Ba2Sc2O5 (Pbam) was studied in Boltzmann equation in r²SCAN, where its r2SCAN BTE coherent share of κ_lat at 300 K equals 10.80 %, its r2SCAN anisotropy ratio (max/min) of the lattice thermal conductivity κL at 300 K equals 1.24, its lowest directional κL at 300 K (r2SCAN) equals 3.84 W/m·K, its mean phonon Γ/ω (r2SCAN, 300 K) equals 2.5 % and its Tr(κL)/3 at 300 K from DFT (r2SCAN) and the Boltzmann transport equation equals 4.18 W/m·K.

Within Boltzmann equation in r²SCAN, La3YO6 (Ia-3) is found to have a r2SCAN BTE coherent share of κ_lat at 300 K of 9.61 %, a ratio of largest to smallest principal lattice thermal conductivity at 300 K from the phonon Boltzmann equation at the r²SCAN level of 1.00, a κ_lat along the lowest-conductivity axis (T = 300 K, BTE, r²SCAN) of 6.42 W/m·K, an average phonon linewidth-to-frequency ratio at 300 K from the Boltzmann transport equation with r2SCAN of 2.13 % and a r²SCAN-calculated mean κph at 300 K of 6.42 W/m·K.

Ba3ZnO4 (R-3c) was studied in Boltzmann equation in r²SCAN, where its r2SCAN BTE coherent share of κ_lat at 300 K equals 22.30 %, its ratio of largest to smallest principal lattice thermal conductivity at 300 K from the phonon Boltzmann equation at the r²SCAN level equals 1.01, its lowest directional κL at 300 K (r2SCAN) equals 1.89 W/m·K, its average phonon linewidth-to-frequency ratio at 300 K from the Boltzmann transport equation with r2SCAN equals 4.83 % and its Tr(κL)/3 at 300 K from DFT (r2SCAN) and the Boltzmann transport equation equals 1.90 W/m·K.

BiTaO4 (P-1) was studied in Boltzmann equation in r²SCAN, where its r2SCAN BTE coherent share of κ_lat at 300 K equals 31.94 %, its ratio of largest to smallest principal lattice thermal conductivity at 300 K from the phonon Boltzmann equation at the r²SCAN level equals 1.40, its lowest directional κL at 300 K (r2SCAN) equals 1.71 W/m·K, its average phonon linewidth-to-frequency ratio at 300 K from the Boltzmann transport equation with r2SCAN equals 3.97 % and its Tr(κL)/3 at 300 K from DFT (r2SCAN) and the Boltzmann transport equation equals 2.03 W/m·K.

GdScS3 (Pnma) was studied in Boltzmann equation in r²SCAN, where its r2SCAN BTE coherent share of κ_lat at 300 K equals 13.37 % and its average phonon linewidth-to-frequency ratio at 300 K from the Boltzmann transport equation with r2SCAN equals 2.27 %.

Al2GeSe (I-42d) was studied in Boltzmann equation in r²SCAN, where its r2SCAN BTE coherent share of κ_lat at 300 K equals 1.10 %, its ratio of largest to smallest principal lattice thermal conductivity at 300 K from the phonon Boltzmann equation at the r²SCAN level equals 1.06, its κ_lat along the lowest-conductivity axis (T = 300 K, BTE, r²SCAN) equals 21.74 W/m·K, its average phonon linewidth-to-frequency ratio at 300 K from the Boltzmann transport equation with r2SCAN equals 0.75 % and its r²SCAN-calculated mean κph at 300 K equals 22.6 W/m·K.

Within Boltzmann equation in r²SCAN, Ba2YInSe5 (Cmc21) is found to have a r2SCAN BTE coherent share of κ_lat at 300 K of 8.89 %, a ratio of largest to smallest principal lattice thermal conductivity at 300 K from the phonon Boltzmann equation at the r²SCAN level of 3.08, a κ_lat along the lowest-conductivity axis (T = 300 K, BTE, r²SCAN) of 0.84 W/m·K, an average phonon linewidth-to-frequency ratio at 300 K from the Boltzmann transport equation with r2SCAN of 1.60 % and a Tr(κL)/3 at 300 K from DFT (r2SCAN) and the Boltzmann transport equation of 1.53 W/m·K.

Within Boltzmann equation in r²SCAN, YSc(BO3)2 (R-3) is found to have a r2SCAN BTE coherent share of κ_lat at 300 K of 4.02 %, a ratio of largest to smallest principal lattice thermal conductivity at 300 K from the phonon Boltzmann equation at the r²SCAN level of 1.23, a κ_lat along the lowest-conductivity axis (T = 300 K, BTE, r²SCAN) of 7.61 W/m·K, a mean phonon Γ/ω (r2SCAN, 300 K) of 1.7 % and a Tr(κL)/3 at 300 K from DFT (r2SCAN) and the Boltzmann transport equation of 8.75 W/m·K.

Sc2TeS2 (Immm) was studied in Boltzmann equation in r²SCAN+rVV10, where its r2SCAN BTE coherent share of κ_lat at 300 K equals 2.34 %, its ratio of largest to smallest principal lattice thermal conductivity at 300 K from the phonon Boltzmann equation at the r²SCAN level equals 1.72, its κ_lat along the lowest-conductivity axis (T = 300 K, BTE, r²SCAN) equals 4.66 W/m·K, its average phonon linewidth-to-frequency ratio at 300 K from the Boltzmann transport equation with r2SCAN equals 3.26 % and its isotropically averaged lattice contribution to the thermal conductivity at 300 K (vdW-corrected r2SCAN) equals 6.68 W/m·K.

BaLaCuS3 (Pnma) was studied in Boltzmann equation in r²SCAN, where its r2SCAN BTE coherent share of κ_lat at 300 K equals 11.86 %, its ratio of largest to smallest principal lattice thermal conductivity at 300 K from the phonon Boltzmann equation at the r²SCAN level equals 1.33, its κ_lat along the lowest-conductivity axis (T = 300 K, BTE, r²SCAN) equals 1.68 W/m·K, its average phonon linewidth-to-frequency ratio at 300 K from the Boltzmann transport equation with r2SCAN equals 3.69 % and its Tr(κL)/3 at 300 K from DFT (r2SCAN) and the Boltzmann transport equation equals 1.89 W/m·K.

Within Boltzmann equation in r²SCAN+rVV10, AgSb4Te7 (P-3m1) (remark: relaxed again to a volume 8% larger than its try's) is found to have a r2SCAN BTE coherent share of κ_lat at 300 K of 15.42 % and an average phonon linewidth-to-frequency ratio at 300 K from the Boltzmann transport equation with r2SCAN of 3.22 %.

α-Zn2V2O7 (C2/c) was studied in Boltzmann equation in r²SCAN, where its r2SCAN BTE coherent share of κ_lat at 300 K equals 23.43 %, its ratio of largest to smallest principal lattice thermal conductivity at 300 K from the phonon Boltzmann equation at the r²SCAN level equals 1.34, its κ_lat along the lowest-conductivity axis (T = 300 K, BTE, r²SCAN) equals 2.06 W/m·K, its average phonon linewidth-to-frequency ratio at 300 K from the Boltzmann transport equation with r2SCAN equals 4.23 % and its Tr(κL)/3 at 300 K from DFT (r2SCAN) and the Boltzmann transport equation equals 2.40 W/m·K.

Within Boltzmann equation in r²SCAN, CeHf3O8 (P-1) is found to have a r2SCAN BTE coherent share of κ_lat at 300 K of 18.18 %, a ratio of largest to smallest principal lattice thermal conductivity at 300 K from the phonon Boltzmann equation at the r²SCAN level of 1.36, a κ_lat along the lowest-conductivity axis (T = 300 K, BTE, r²SCAN) of 2.75 W/m·K, an average phonon linewidth-to-frequency ratio at 300 K from the Boltzmann transport equation with r2SCAN of 2.83 % and a r²SCAN-calculated mean κph at 300 K of 3.28 W/m·K.

InAlN2 (P3m1) was studied in Boltzmann equation in r²SCAN, where its r2SCAN BTE coherent share of κ_lat at 300 K equals 0.00 %, its ratio of largest to smallest principal lattice thermal conductivity at 300 K from the phonon Boltzmann equation at the r²SCAN level equals 1.45, its κ_lat along the lowest-conductivity axis (T = 300 K, BTE, r²SCAN) equals 68.02 W/m·K, its average phonon linewidth-to-frequency ratio at 300 K from the Boltzmann transport equation with r2SCAN equals 0.40 %, its Tr(κL)/3 at 300 K from DFT (r2SCAN) and the Boltzmann transport equation equals 88.52 W/m·K and its direction-averaged κL (r2SCAN, 300 K, 20 nm grains) equals 13.5 W/m·K.

MgGeP2 (I-42d) was studied in Boltzmann equation in r²SCAN, where its r2SCAN BTE coherent share of κ_lat at 300 K equals 1.00 %, its ratio of largest to smallest principal lattice thermal conductivity at 300 K from the phonon Boltzmann equation at the r²SCAN level equals 1.15, its κ_lat along the lowest-conductivity axis (T = 300 K, BTE, r²SCAN) equals 22.54 W/m·K, its average phonon linewidth-to-frequency ratio at 300 K from the Boltzmann transport equation with r2SCAN equals 0.70 %, its Tr(κL)/3 at 300 K from DFT (r2SCAN) and the Boltzmann transport equation equals 23.64 W/m·K and its direction-averaged κL (r2SCAN, 300 K, 20 nm grains) equals 4.75 W/m·K.

ilmenite-type CdTiO3 was studied in Boltzmann equation in r²SCAN+rVV10, where its r2SCAN BTE coherent share of κ_lat at 300 K equals 5.94 %, its ratio of largest to smallest principal lattice thermal conductivity at 300 K from the phonon Boltzmann equation at the r²SCAN level equals 1.17, its κ_lat along the lowest-conductivity axis (T = 300 K, BTE, r²SCAN) equals 6.01 W/m·K, its average phonon linewidth-to-frequency ratio at 300 K from the Boltzmann transport equation with r2SCAN equals 2.66 %, its Tr(κL)/3 at 300 K from DFT (r2SCAN) and the Boltzmann transport equation equals 6.70 W/m·K and its r²SCAN+rVV10 κl,avg at T = 300 K and grain size d = 20 nm equals 2.6 W/m·K.

Mg4ZnO5 (C2/m) was studied in Boltzmann equation in r²SCAN+rVV10, where its r2SCAN BTE coherent share of κ_lat at 300 K equals 4.23 %, its ratio of largest to smallest principal lattice thermal conductivity at 300 K from the phonon Boltzmann equation at the r²SCAN level equals 1.87, its κ_lat along the lowest-conductivity axis (T = 300 K, BTE, r²SCAN) equals 12.31 W/m·K, its average phonon linewidth-to-frequency ratio at 300 K from the Boltzmann transport equation with r2SCAN equals 1.32 % and its isotropically averaged lattice contribution to the thermal conductivity at 300 K (vdW-corrected r2SCAN) equals 17.5 W/m·K.

Within Boltzmann equation in r²SCAN, MgGa2Te4 (I-4) is found to have a r2SCAN BTE coherent share of κ_lat at 300 K of 1.00 %, a ratio of largest to smallest principal lattice thermal conductivity at 300 K from the phonon Boltzmann equation at the r²SCAN level of 1.42, a κ_lat along the lowest-conductivity axis (T = 300 K, BTE, r²SCAN) of 3.92 W/m·K, an average phonon linewidth-to-frequency ratio at 300 K from the Boltzmann transport equation with r2SCAN of 0.84 %, a Tr(κL)/3 at 300 K from DFT (r2SCAN) and the Boltzmann transport equation of 4.47 W/m·K and a direction-averaged κL (r2SCAN, 300 K, 20 nm grains) of 1.26 W/m·K.

Ca3Zr2O7 (Cmc21) was studied in Boltzmann equation in r²SCAN, where its r2SCAN BTE coherent share of κ_lat at 300 K equals 21.18 %, its ratio of largest to smallest principal lattice thermal conductivity at 300 K from the phonon Boltzmann equation at the r²SCAN level equals 1.18, its κ_lat along the lowest-conductivity axis (T = 300 K, BTE, r²SCAN) equals 3.25 W/m·K, its average phonon linewidth-to-frequency ratio at 300 K from the Boltzmann transport equation with r2SCAN equals 2.51 % and its r²SCAN-calculated mean κph at 300 K equals 3.57 W/m·K.

ordered CdSe0.75S0.25 (Pmm2) was studied in Boltzmann equation in r²SCAN+rVV10, where its r2SCAN BTE coherent share of κ_lat at 300 K equals 1.78 %, its ratio of largest to smallest principal lattice thermal conductivity at 300 K from the phonon Boltzmann equation at the r²SCAN level equals 1.19, its κ_lat along the lowest-conductivity axis (T = 300 K, BTE, r²SCAN) equals 5.03 W/m·K, its average phonon linewidth-to-frequency ratio at 300 K from the Boltzmann transport equation with r2SCAN equals 2.28 % and its isotropically averaged lattice contribution to the thermal conductivity at 300 K (vdW-corrected r2SCAN) equals 5.56 W/m·K.

PtGeSe (Pca21) was studied in Boltzmann equation in r²SCAN, where its r2SCAN BTE coherent share of κ_lat at 300 K equals 0.45 %, its ratio of largest to smallest principal lattice thermal conductivity at 300 K from the phonon Boltzmann equation at the r²SCAN level equals 1.40, its κ_lat along the lowest-conductivity axis (T = 300 K, BTE, r²SCAN) equals 12.29 W/m·K, its average phonon linewidth-to-frequency ratio at 300 K from the Boltzmann transport equation with r2SCAN equals 0.32 % and its r²SCAN-calculated mean κph at 300 K equals 15.0 W/m·K.

Within Boltzmann equation in r²SCAN+rVV10, ordered InAs0.75P0.25 (P-43m) is found to have a r2SCAN BTE coherent share of κ_lat at 300 K of 0.68 %, a ratio of largest to smallest principal lattice thermal conductivity at 300 K from the phonon Boltzmann equation at the r²SCAN level of 1.00, a κ_lat along the lowest-conductivity axis (T = 300 K, BTE, r²SCAN) of 29.28 W/m·K, an average phonon linewidth-to-frequency ratio at 300 K from the Boltzmann transport equation with r2SCAN of 0.91 % and an isotropically averaged lattice contribution to the thermal conductivity at 300 K (vdW-corrected r2SCAN) of 29.28 W/m·K.

Within Boltzmann equation in r²SCAN, In3SnO6 (R-3) is found to have a r2SCAN BTE coherent share of κ_lat at 300 K of 10.21 % and an average phonon linewidth-to-frequency ratio at 300 K from the Boltzmann transport equation with r2SCAN of 3.33 %.

Within Boltzmann equation in r²SCAN, ZnSiAsP (I212121) is found to have a r2SCAN BTE coherent share of κ_lat at 300 K of 0.41 %, a ratio of largest to smallest principal lattice thermal conductivity at 300 K from the phonon Boltzmann equation at the r²SCAN level of 1.08, a κ_lat along the lowest-conductivity axis (T = 300 K, BTE, r²SCAN) of 19.06 W/m·K, an average phonon linewidth-to-frequency ratio at 300 K from the Boltzmann transport equation with r2SCAN of 0.71 % and a r²SCAN-calculated mean κph at 300 K of 19.93 W/m·K.

K3AsSe4 (Pnma) was studied in Boltzmann equation in r²SCAN, where its r2SCAN BTE coherent share of κ_lat at 300 K equals 40.85 %, its ratio of largest to smallest principal lattice thermal conductivity at 300 K from the phonon Boltzmann equation at the r²SCAN level equals 1.44, its κ_lat along the lowest-conductivity axis (T = 300 K, BTE, r²SCAN) equals 0.30 W/m·K, its average phonon linewidth-to-frequency ratio at 300 K from the Boltzmann transport equation with r2SCAN equals 6.64 % and its r²SCAN-calculated mean κph at 300 K equals 0.374 W/m·K.

CuHgInTe3 (Cm) was studied in Boltzmann equation in r²SCAN, where its r2SCAN BTE coherent share of κ_lat at 300 K equals 3.82 % and its average phonon linewidth-to-frequency ratio at 300 K from the Boltzmann transport equation with r2SCAN equals 3.48 %.

hexagonal Li2O2 (P63/mmc) was studied in Boltzmann equation in r²SCAN, where its r2SCAN BTE coherent share of κ_lat at 300 K equals 8.07 %, its r2SCAN anisotropy ratio (max/min) of the lattice thermal conductivity κL at 300 K equals 1.28, its lowest directional κL at 300 K (r2SCAN) equals 5.70 W/m·K, its mean phonon Γ/ω (r2SCAN, 300 K) equals 4.0 % and its Tr(κL)/3 at 300 K from DFT (r2SCAN) and the Boltzmann transport equation equals 6.75 W/m·K.

Within Boltzmann equation in r²SCAN, defect chalcopyrite HgAl2Te4 is found to have a r2SCAN BTE coherent share of κ_lat at 300 K of 2.40 %, a ratio of largest to smallest principal lattice thermal conductivity at 300 K from the phonon Boltzmann equation at the r²SCAN level of 1.03, a κ_lat along the lowest-conductivity axis (T = 300 K, BTE, r²SCAN) of 1.81 W/m·K, an average phonon linewidth-to-frequency ratio at 300 K from the Boltzmann transport equation with r2SCAN of 1.42 % and a r²SCAN-calculated mean κph at 300 K of 1.9 W/m·K.

Within Boltzmann equation in r²SCAN, Lu6WO12 (R-3) is found to have a r2SCAN BTE coherent share of κ_lat at 300 K of 11.07 %, a ratio of largest to smallest principal lattice thermal conductivity at 300 K from the phonon Boltzmann equation at the r²SCAN level of 1.31, a κ_lat along the lowest-conductivity axis (T = 300 K, BTE, r²SCAN) of 3.83 W/m·K, an average phonon linewidth-to-frequency ratio at 300 K from the Boltzmann transport equation with r2SCAN of 2.43 %, a Tr(κL)/3 at 300 K from DFT (r2SCAN) and the Boltzmann transport equation of 4.23 W/m·K and a direction-averaged κL (r2SCAN, 300 K, 20 nm grains) of 1.93 W/m·K.

Within Boltzmann equation in r²SCAN, CuBSeS (Cc) is found to have a r2SCAN BTE coherent share of κ_lat at 300 K of 1.60 %, a ratio of largest to smallest principal lattice thermal conductivity at 300 K from the phonon Boltzmann equation at the r²SCAN level of 1.28, a κ_lat along the lowest-conductivity axis (T = 300 K, BTE, r²SCAN) of 7.03 W/m·K, an average phonon linewidth-to-frequency ratio at 300 K from the Boltzmann transport equation with r2SCAN of 1.65 % and a Tr(κL)/3 at 300 K from DFT (r2SCAN) and the Boltzmann transport equation of 7.97 W/m·K.

ordered Hf0.5Zr0.5S3 (Pm) was studied in Boltzmann equation in r²SCAN+D4, where its r2SCAN BTE coherent share of κ_lat at 300 K equals 1.03 %, its Tr(κL)/3 at 300 K from DFT (r2SCAN) and the Boltzmann transport equation equals 11.14 W/m·K, its mode-averaged phonon linewidth normalized by frequency at 300 K in r2SCAN with van der Waals corrections equals 1.3 %, its κ_lat along the lowest-conductivity axis (T = 300 K, BTE, r²SCAN) equals 1.34 W/m·K and its lattice thermal conductivity anisotropy κ_max/κ_min at 300 K (dispersion-corrected r2SCAN) equals 16.3.

Within Boltzmann equation in r²SCAN+rVV10, TlIn5S6 (P21/m) is found to have a r2SCAN BTE coherent share of κ_lat at 300 K of 33.00 %, a ratio of largest to smallest principal lattice thermal conductivity at 300 K from the phonon Boltzmann equation at the r²SCAN level of 2.51, a κ_lat along the lowest-conductivity axis (T = 300 K, BTE, r²SCAN) of 0.38 W/m·K, an average phonon linewidth-to-frequency ratio at 300 K from the Boltzmann transport equation with r2SCAN of 7.80 % and a Tr(κL)/3 at 300 K from DFT (r2SCAN) and the Boltzmann transport equation of 0.62 W/m·K.